Calculated properties

[HSE06-D3(BJ)//r2SCAN+rVV10] Ge(111) with one H on each top Ge atom, etch step I(g) → I (on the site's own Ge), with none of the surface's bonds parted (the first reaction of I• near the Ge-Ge back bond of (*Ge)3GeI), cell area 1.25 nm² (remark: this method missed its lab check on barriers; a barrierless path may exist; a lower path may exist; another bond may react more easily; its electronic state is in doubt; semilocal DFT tends to lower or remove radicals' barriers; the saddle may be that of another motion; without the halogen atom's spin-orbit coupling): transition-state energy (relative to the separated reactants) = -0.06 eV
[rev-vdW-DF2//r2SCAN+rVV10] (101) surface of α-cristobalite SiO2 with a single-silanol density of 4.9 nm⁻², etch step (*O)3Si(SH) + H2O(g) → (*O)2Si(OH)(SH) + *OH (H2O breaking the Si-O back bond), in-plane cell area of 1.63 nm² (remark: r2SCAN+rVV10 missed its lab check on barriers): activation barrier (from the adsorbed state) = 1.87 eV
[PBE0-D3(BJ)/SMD//B3LYP-D4] Br2-induced oxidation in water of the Ga–Sb linkage in a GaCl2(H2O)–SbH2 cluster representing GaSb, 3 additional explicit water molecules, 1 M etchant, stepwise oxidation (remark: this method missed its lab check; a deeper minimum may come first, from which it would be higher; rough, as its top isn't a saddle; the metal has fewer neighbors than in many solids, so may react far more easily than its film; the metal may hold too few waters; ωB97M-V's barriers on metals are below measured ones): Gibbs energy barrier at 25 °C (largest rise from the reactants or any minimum reached first) = 13.9 kJ/mol, log10 of the Eyring rate per bond in s⁻¹ (25 °C, 1 mol/L of etchant) = 10.4
[RPBE//rev-vdW-DF2] reaction Ni(iPr-dad)2* → Ni(CH3CH(CH3)NCHCHNC(CH3)CH3)(iPr-dad)* + H* on Al-terminated Ni2Al3(10-11), iPr-dad: 1,4-diisopropyl-1,4-diazabutadiene (remark: a reactant or product has no intact minimum): activation barrier from the adsorbed reactant = 1.03 eV, energy of the transition state relative to the gas-phase reactant = 0.95 eV
[ωB97M-V//ωB97X-D3(BJ)] the gas-phase ligand exchange W(CH3)3Cl3 + Al(CH3)3 → W(CH3)4Cl2 + Al(CH3)2Cl: Eckart tunneling factor at the highest transition state (100 °C) = 1, Eckart tunneling factor at the highest transition state (200 °C) = 1, Eckart tunneling factor at the highest transition state (300 °C) = 1, Eckart tunneling factor at the highest transition state (400 °C) = 1
[optB88-vdW//rev-vdW-DF2] Cu(cyclo[CH2CH2CHCHCH2CHCHCH]) adsorbed on Al/Cu-terminated η2-CuAl(001) (axes b < c < a) (remark: the same calculation in rev-vdW-DF2 missed its lab check): formation energy (against Cu(s), CH4(g) and H2(g)) = 7.73 eV
[optB86b-vdW on r2SCAN geometries] Ti2N in P42/mnm, Pd migration by the vacancy mechanism, on Ti's site, paired with a vacancy of Ti (remark: not checked against measurements): solute-vacancy binding energy (positive if they attract) = 0.53 eV
[HSE06//r2SCAN+rVV10] initially clean GaAs(110) after adsorption of 4.4 F atoms per nm², cell area 1.35 nm² (remark: a rebuilt layer, which a real surface needn't reach; r2SCAN+rVV10 missed its lab check on level shifts): shift of the vacuum level from the unmodified surface (against the potential deep in the slab) = 0.96 eV
[r2SCAN ΔSCF on r2SCAN+rVV10 geometries] hydroxyl-terminated α-Al2O3(0001) at a bridging OH coverage of 15.3 nm⁻², O atom (in C4H10O2Sb; bonded to C and Sb; accepting an H bond from O; one of 2 alike) of the adsorbed product of the step O-H* + Sb(OEt)3 → O-Sb(OEt)2* + EtOH, adsorption density 0.73 nm⁻² (remark: not checked against measurements; the product may have lower forms; less sure, as electrons probably drifted into a level that the hole pulls down): core-level O 1s binding-energy shift (relative to O bonded to C and Sb in gaseous Sb(OEt)3) = -1.57 eV, final-state (screening) part of the O 1s shift (relative to O bonded to C and Sb in gaseous Sb(OEt)3) = -0.85 eV
[DD-r2SCAN] rhombohedral LaAlO3 in R-3c, Ca on La's site, in its lowest form at each charge (remark: rough, as the host's stress is far from linear; the supercell may bias an open shell's anisotropy; not checked against measurements): slope of the formation energy with tensile biaxial strain in the (001) plane (charge 0) = 27 meV/%, slope of the formation energy with tensile strain under uniaxial stress along [100] (charge 0, minimum over orientations) = -20 meV/%, slope of the formation energy with tensile strain under uniaxial stress along [100] (charge 0, maximum over orientations) = 34 meV/%
[RPBE//rev-vdW-DF2] surface reaction CH3CH(CH3)NCHCHNC(CH3)CH3(ads) + O(ads) → CH3CH(CH3)NCHCNC(CH3)CH3(ads) + OH(ads) on Ni(111) (remark: not checked against measurements): reaction energy (each species adsorbed separately) = -0.03 eV
[r2SCAN] one Cl atom replacing one O atom in amorphous In-Ga oxide (In:Ga atomic ratio 1:1), O site originally coordinated by two Ga at 1.98 and 2.04 Å and two In at 2.16 and 2.54 Å (remark: a learned potential made the glass; not checked against measurements; one site in one model): Fermi level, counted upwards from the conduction band minimum, at which the ion takes two electrons and parts into a neutral O vacancy and a distant ion (charge +1) = 1.28 eV
[RPBE ΔSCF on r2SCAN+rVV10 geometries] Mo(110) (clean surface), surface Mo atom (bonded to 10 Mo, and to O of the adsorbate; 0.1 Å above the adsorbate-free surface's top heavy atom) beside intact adsorbed SiMe3(OH), adsorption density 0.89 nm⁻² (remark: its lab check passed, but had no case like this): core-level Mo 3d5/2 binding energy (from the Fermi level, calibrated to one measured line) = 227.89 eV, core-level Mo 3d5/2 binding-energy shift (relative to the substrate's own line) = -0.01 eV
[PBE0-D3(BJ)//ωB97X-D3(BJ)] gaseous GaCl(NMe2), name: chloro(dimethylamido)gallium (remark: not checked against measurements; the ion is at best metastable): adiabatic ionization energy = 7.24 eV
[r2SCAN+rVV10//rev-vdW-DF2] solid Ca(C14H23)2(thf) (C14H23 has SMILES CC(C)c1cc(C(C)C)c(C(C)C)[cH-]1), molecular solid in C2/c, primitive cell of 2 formula units, assumed to pack like the corresponding strontium compound (remark: the same calculation in rev-vdW-DF2 missed its lab check on differences between like compounds; melting and decomposition are ignored): log10 of the vapor pressure in Pa (25 °C) = -11.7, log10 of the vapor pressure in Pa (200 °C) = -0.4, log10 of the vapor pressure in Pa (250 °C) = 1.4, log10 of the vapor pressure in Pa (300 °C) = 2.9, sublimation temperature at a vapor pressure of 1 Torr = 545 K
[CCSD(T)//ωB97X-D3(BJ)] abstraction Ta(CH3)3Cl2(g) + Cl(g) → Ta(CH2)(CH3)2Cl2(g) + HCl(g) (remark: the same calculation in ωB97M-V missed its lab check on activation energies; its basis overbinds saddles with such heavy atoms, so the barrier is probably too low): activation enthalpy at 298 K (from separated reactants, doublet path) = -17.9 kJ/mol